{"formula": "Ni4 Rh1", "sg": "I4/mmm", "xc": "r²SCAN+rVV10", "magnetic moment [μB/atom]": 0.79}
{"formula": "Bi2 Co1 Cu4 Ni5", "sg": "Cm", "xc": "PBEsol", "magnetic moment [μB/atom]": 0.22}
{"formula": "Fe3 Ir2 Ni5", "sg": "P3m1", "xc": "PBEsol", "magnetic moment [μB/atom]": 0.92}
{"formula": "Ni5Ag4", "sg": "I4/mmm", "case": "on the lattice of Pd5Ag4", "xc": "r²SCAN", "magnetic moment [μB/atom]": 0.39}
{"formula": "CaTi2O4-type triiron tetraoxide", "case": "at 15 GPa", "xc": "optPBE-vdW", "remark": "not the ground state", "magnetic moment [μB/atom]": 1.32, "lab value": "Fe3O4 (Fd-3m) at ambient pressure: saturation moment per atom = 0.586 μB (approximate)"}
{"formula": "CsCl-type CoSi", "sg": "Pm-3m", "case": "+1% uniaxial strain along [111]", "xc": "vdW-DF-cx", "magnetic moment [μB/atom]": 0.22}
{"formula": "RhCoRu2Ni2", "sg": "Cm", "case": "at 16 GPa", "xc": "PBEsol", "magnetic moment [μB/atom]": 0.27}
{"formula": "Gd2 Mn2 O7", "sg": "C2/m", "xc": "MS-B86bl", "magnetic moment [μB/atom]": 1.82}
{"formula": "Hf1 Se2 Te2 V1", "sg": "Cm", "xc": "LDA", "magnetic moment [μB/atom]": 0.21}
{"formula": "Mg1 Ni2 O3", "sg": "C2/m", "xc": "HSE06", "magnetic moment [μB/atom]": 0.66}
{"formula": "Al1 Co1 Cu1 Ru1", "sg": "P4mm", "case": "+3% shear strain between [001] and [110]", "xc": "r²SCAN", "magnetic moment [μB/atom]": 0.55}
{"formula": "Ag2 Cu2 Rh3", "sg": "I4/mmm", "xc": "r²SCAN+D3(BJ)-ATM", "magnetic moment [μB/atom]": 0.07}